Na4Ga3Ge3O12Cl (P-43n) / r2SCAN / ω_max: 876 1/cm / average phonon frequency: 358 1/cm / Debye temperature from the mean lattice vibrational frequency: 687 K / largest phonon band gap: 169 1/cm / energy of zero-point lattice vibrations: 66.6 meV/atom / constant-volume specific heat (Cv, 298 K): 0.585 J g⁻¹ K⁻¹
Cs2Pd3S4 (Fmmm) / r2SCAN + spin-orbit coupling (remark: The undoped crystal's own electrons and holes change the coefficient by 10 μV/K or more up to 10¹⁸ per cm³ at 900 K, and the second set's often at heavier doping and lower temperature too. Those values hang on the gap, and on giving electrons and holes the same relaxation time. r2SCAN usually makes a gap too narrow. HSE06 gives these bands a gap of 2.35 eV) / intrinsic carrier concentration ni at T = 900 K: 9.7e+16 cm⁻³